Calculated properties

crystal; space group; method; remark; enthalpy of mixing ΔH_mix from the I4̄ end members Cd₂GeSiP₄ and Cd₂GeSiAs₄ [meV atom⁻¹]
Cd2GeSiAs2P2; C2; PBE0; doubtful: it includes the strain energy of another functional's geometry; 6.301